Calculated properties

We ran GGA-PBEsol on orthorhombic Ca2PtO4 (space group Cmmm) and found that its aggregate shear-wave velocity V_S is 3.021 km/s and its θ_D from the mean sound velocity is 414.2 K.
When rhombohedral Zr3Te2Se (space group R32) is calculated with GGA-PBEsol, the aggregate shear-wave velocity V_S is 2.957 km/s and the θ_D from the mean sound velocity is 348.6 K.
We ran PET-OMAD-S (machine-learned potential) on Mg2HfTiAg8 (space group Immm) and found that its aggregate shear-wave velocity V_S is 1.914 km/s and its θ_D from the mean sound velocity is 248.6 K.
When tetragonal La2Rh4CoNiB2 (space group I4/mmm) is calculated with GGA-PBEsol, the aggregate shear-wave velocity V_S is 2.640 km/s and the θ_D from the mean sound velocity is 362.4 K.